Crystal & Symmetry & System & Method & Remark & Result \\
\hline
VZr3Ti2N6 & P-3m1 & - & GGA-PBEsol & - & frequency of the lowest Γ-point optical mode (negative values denote imaginary frequencies) 107.6 1/cm \\
Li$_{2}$Ga & Cmcm & - & GGA-PBEsol & - & frequency of the lowest Γ-point optical mode (negative values denote imaginary frequencies) 70.20 1/cm \\
RbTcF$_{6}$ & Fm$\bar{3}$m & - & WC & - & frequency of the lowest Γ-point optical mode (negative values denote imaginary frequencies) -44.83 1/cm \\
ordered Mg$_{0.5}$Zn$_{0.5}$La & Fm$\bar{3}$m & - & WC & - & frequency of the lowest Γ-point optical mode (negative values denote imaginary frequencies) 81.10 1/cm \\
Cr$_{5}$Pt & Cmmm & - & r²SCAN & doubtful & frequency of the lowest Γ-point optical mode (negative values denote imaginary frequencies) 92.14 1/cm \\
MnFe2Sn & Fm-3m & - & SevenNet-l3i5 (machine-learned potential) & not the ground state & frequency of the lowest Γ-point optical mode (negative values denote imaginary frequencies) 102.9 1/cm \\
ZrMoN$_{2}$ & Pmmn & - & GGA-PBEsol & - & frequency of the lowest Γ-point optical mode (negative values denote imaginary frequencies) -189.0 1/cm \\
HfZr$_{2}$PtS$_{8}$ & C2/m & - & GGA-PBEsol & - & frequency of the lowest Γ-point optical mode (negative values denote imaginary frequencies) -112.1 1/cm \\
TiRuAl$_{2}$ & F$\bar{4}$3m & - & GGA-PBEsol & - & frequency of the lowest Γ-point optical mode (negative values denote imaginary frequencies) 189.1 1/cm; orientation-averaged phonon thermal conductivity at 300 K 13.27 W/mK; isotopically pure lattice thermal conductivity κ$_{pure}$ at 300 K, averaged over x, y and z 13.61 W/mK \\
AgPdH$_{3}$ & P6$_{3}$/mmc & - & HSE & - & frequency of the lowest Γ-point optical mode (negative values denote imaginary frequencies) -452.1 1/cm \\
ordered Zr$_{0.5}$Ti$_{0.5}$ZnSi$_{2}$ & P4mm & - & GGA-PBEsol & - & frequency of the lowest Γ-point optical mode (negative values denote imaginary frequencies) 118.6 1/cm; ρ$_{ph}$(300 K) in the ab plane 33.62 μΩ cm; ρ$_{c}$ (phonon-limited, 300 K) 80.77 μΩ cm; λ 0.295; electron mean free path at 300 K 6.876 nm \\
Li$_{2}$TlGaTe$_{4}$ & I$\bar{4}$ & +1% [001] uniaxial strain & GGA-PBEsol & - & frequency of the lowest Γ-point optical mode (negative values denote imaginary frequencies) 34.78 1/cm \\